DFT results

hydroxylated tetragonal SrTiO3(001), SrO-ended, with 3.3 OH that bridge two Sr and 3.3 lattice OH per nm², etch step *Sr + *OH + HI(g) → *Sr-I + H2O(g) (HI turning OH into H2O, with its I going to Sr), periodic surface cell, 1.21 nm² in area | r2SCAN+rVV10 (remark: the surface is metastable, as it has a lower form) | zero-point correction to the reaction energy (from the separated reactants to the separated products): 0.10 eV
the gas-phase reaction ZnHBr → Zn + HBr | ωB97M-V//PBE0-D3(BJ) (remark: not checked against measurements) | reaction enthalpy at 298 K: 128.8 kJ/mol | Gibbs energy of reaction at 298 K and 1 bar: 98 kJ/mol | Gibbs energy of reaction at 500 K and 1 bar: 77 kJ/mol | Gibbs energy of reaction at 700 K and 1 bar: 56 kJ/mol
orthorhombic Si2ON2 in Cmc21, Ti-for-Si substitution (TiSi) | HSE (remark: this charge state isn't settled) | distance from the Ti atom to its nearest neighbour, O (charge 0): 1.78 Å | displacement of the Ti atom from the lattice site (charge 0): 0.09 Å | distance from the Ti atom to its nearest neighbour, O (charge -1): 1.83 Å | displacement of the Ti atom from the lattice site (charge -1): 0.20 Å | distance from the Ti atom to its nearest neighbour, N (charge -3): 1.99 Å | displacement of the Ti atom from the lattice site (charge -3): 0.49 Å
α-PbO2-type TiO2 with 2 Sc for Ti and 1 W for Ti in 8 formula units, lowest arrangement found, stress-free | HSE06 on r2SCAN+rVV10 geometries (remark: the same calculation in r2SCAN+rVV10 missed its lab check; these methods wrongly put other TiO2 phases below rutile; the α-PbO2-type cell's phonons weren't tested) | energy relative to the rutile phase: -51.5 meV per formula unit
beta-Ga2O3, Cr-for-Ga substitution (CrGa), most stable geometry for each charge state | DD-r2SCAN (remark: not checked against measurements) | relaxation volume (charge +2, Fermi level at the valence band top): 1.1 Å³ | relaxation volume (charge +2, Fermi level at the conduction band bottom): 15.4 Å³
a-Si3N4 slab terminated by NH2 (4.3 nm⁻²) and NH (4.3 nm⁻²), reaction [C7H5O2]* + Ru(tmm)(CO)3 → [C7H5O2]Ru(tmm)(CO)2* + CO (Ru(tmm)(CO)3 = tricarbonyl(trimethylenemethane)ruthenium) at a full inhibitor layer of benzoic acid (bound by PhCOOH + NH2* → C7H5O2* + NH3; 4.3 per nm²), less one molecule per cell,, 1.16 nm² supercell, gas pressure 10 Pa | transition-state theory on rev-vdW-DF2//r2SCAN+rVV10 (remark: not checked against measurements; its edge-sharing tetrahedra may be unusually reactive; one patch of a glass that a learned potential made; the slab has a lower form; with estimated vibrations) | Arrhenius activation energy of the reaction from the adsorbed state (250 °C): 1.94 eV | log10 of the rate constant of the reaction from the adsorbed state in s⁻¹ (250 °C): -5.2 | log10 of the reverse rate constant in s⁻¹ (250 °C): 11.1 | log10 of the reaction probability per collision (250 °C): -19.2
Br-covered Ag(100) at a coverage of 0.8 Br atoms/nm², starting from the clean surface, removal of one surface atom as AgBr(g), periodic surface cell, 1.33 nm² in area | rev-vdW-DF2//r2SCAN+rVV10 (remark: not checked against measurements; an upper bound) | removal energy (at the easiest site found, with any ligands taken from the surface): 3.28 eV
near-interfacial V_O defect containing 2 added H atoms, a-Al2O3 on a-InGa3Zn2O8, 5.2 Å into the a-Al2O3 from interface 1 | HSE (remark: one site in one model; the passivant doesn't stay bonded at the defect; this method missed its lab check) | isotropic Al-27 hyperfine coupling of the atom with the most spin (charge state +3): 374.0 MHz
3C-SiC in F-43m, H on C's site, charge +1, H relaxed off the site, like an interstitial beside a vacancy, no free-carrier scattering, 1e20 defects/cm³ | r2SCAN + T-matrix and Boltzmann transport (remark: this method missed its lab check on dopants that give free carriers; the defect's scattering is probably a little low; may not be converged in the phonon mesh) | lattice thermal conductivity at 300 K (free paths limited by boundaries to 20 nm): 28.2 W/(m K) | lattice thermal conductivity at 300 K (free paths limited by boundaries to 100 nm): 56.1 W/(m K) | lattice thermal conductivity at 300 K (free paths limited by boundaries to 1000 nm): 84.5 W/(m K)
B-Ta2O5 in C2/c, Pt on Ta's site | DD-RSH-CAM (remark: a further charge may be stable) | lowest stable charge: -3 e
cubic C in Fd-3m, extrinsic-type stacking fault on the (111) plane, spacing between periodic images d = 51 Å | HSE06 on r2SCAN geometries | calculated band gap without the fault: 5.296 eV
oxygen vacancy (V_O) close to the interface of arsenic-terminated In0.5Ga0.5As(001) with Al2O3, 5.2 Å into the amorphous Al2O3 from interface 1, the upper As-terminated (001) face of In0.5Ga0.5As against Al2O3, at a site bonded to 3 Al, Fermi level at the VBM of In0.5Ga0.5As, against O2 molecules | HISS (remark: one site in one model; not checked against measurements) | formation energy (charge +1): 6.28 eV | formation energy (charge 0): 6.91 eV
an isolated pair of neutral Cl and Sc atoms, lowest electronic state found, the interaction energy over the bare nuclei's repulsion | scalar-relativistic r2SCAN (remark: not checked against measurements) | screening function (0.15 Å apart): 0.356 | screening function (0.2 Å apart): 0.273 | screening function (0.25 Å apart): 0.219 | screening function (0.3 Å apart): 0.177 | screening function (0.35 Å apart): 0.141 | screening function (0.4 Å apart): 0.114
antipolar o-HfO2 (Pbca) with 6.25% anion-site N doping compensated by V_O on 3.12% of O sites, supercell of Hf32O58N4, σij = 0 for all components | LDA (remark: not checked against measurements) | shortest edge of the pseudocubic cell: 4.966 Å | middle edge of the pseudocubic cell: 5.027 Å | longest edge of the pseudocubic cell: 5.152 Å
polar orthorhombic (Pca21) HfO2 with N on 9.38% of the anion sites and compensating vacancies on 4.69% of the O sites, stress-free, Hf32O55N6 cell | r²SCAN (remark: not checked against measurements) | lattice constant a: 5.222 Å | lattice constant b: 5.039 Å | lattice constant c: 5.098 Å
single Cl-for-Si substitution 4.5 Å deep in the Mo/Si-terminated (110) slab of tetragonal MoSi2 | RPBE on rescaled rev-vdW-DF2 geometries (remark: the same calculation in rev-vdW-DF2 missed its lab check on pure metals) | substitution energy (Cl taken from gaseous HCl minus ½ H2, Si returned to solid Si): 4.53 eV
S adsorbed on Si-terminated CoSi2(111), S areal density 2.0 nm⁻², minimum-energy site | r2SCAN+rVV10 on rescaled rev-vdW-DF2 geometries (remark: the same calculation in rev-vdW-DF2 missed its lab check on pure metals; the thin clean slab is slightly more stable with its upper planes slid) | adsorption energy (S taken from gaseous H2S minus H2, negative if exothermic): -1.13 eV
gaseous Ni(CO)3(PF3), name: tricarbonyl(trifluorophosphine)nickel | r2SCAN-D4//ωB97X-D3(BJ) (remark: not checked against measurements) | adiabatic electron affinity: 0.60 eV | anion vertical detachment energy: 2.83 eV
gaseous GaMe(NH3)⁺, doublet, cation of: ammine(methyl)gallium | ωB97X-D3(BJ) | Hirshfeld charge on the Ga atom: 0.59 e | Hirshfeld charge on the methyl ligand: 0.02 e | Hirshfeld charge on the ammine ligand: 0.39 e | Hirshfeld spin population on the Ga atom: 0.69 | Hirshfeld spin population on the methyl ligand: 0.24 | Hirshfeld spin population on the ammine ligand: 0.07
amorphous InGaZnO4 with a low mass density of 4.75 g cm⁻³, O atom (bonded to 1 Ga and 2 Zn at 1.81 to 1.91 Å), sample 7, generated by quenching, no defect introduced | LAK on r2SCAN geometries (remark: such values missed their lab check; a learned potential made the glass) | quadrupole coupling C_Q of ¹⁷O: 5.17 MHz
dissociation of adsorbed CH3OH into adsorbed CH2OH and H on CH2CHCH2-precovered Rh(111) (3.0 CH2CHCH2 per nm²), slab area 1.01 × 10⁻¹⁴ cm² per cell | RPBE//rev-vdW-DF2 | reverse activation barrier from the separately adsorbed products: 0.62 eV
wet-etch step in which aqueous HF2⁻ breaks the Ge-Si bond of the SiGe cluster model Ge(SiH3)(OH)2-SiH3, 4 additional explicit waters, etchant concentration 1 mol/L, associative mechanism, alternative to the lowest-energy path located | ωB97M-V/C-PCM//B3LYP-D4 (remark: this method missed its lab check; ωB97M-V's barriers for Ge and SiGe are far above those from measured etch rates) | Gibbs energy barrier at 25 °C (largest rise from the reactants or any minimum reached first): 133.1 kJ/mol
one zinc atom on an unsupported 1H-WS2 monolayer with a pair of sulfur vacancies stacked directly above one another in the two faces, adsorbed state, 79-atom supercell of the sheet | r2SCAN+rVV10 | highest filled level relative to the vacuum (on the atom's side): -5.81 eV | lowest empty level relative to the vacuum (on the atom's side): -4.57 eV
diamond cubic Si in Fd-3m, Al on Si's site next to interstitial Fe, charge 0, spin 3/2, about Cs symmetry, nucleus: Si with 4 Si at 2.35 to 2.39 Å and 1 Fe at 2.80 Å, 2.8 Å from the atom with the most spin | r2SCAN on HSE06 geometries (remark: the isotropic part lacks core polarization) | isotropic ²⁹Si hyperfine coupling a: -5.01 MHz | axial ²⁹Si hyperfine coupling b (A∥ = a + 2b): 0.74 MHz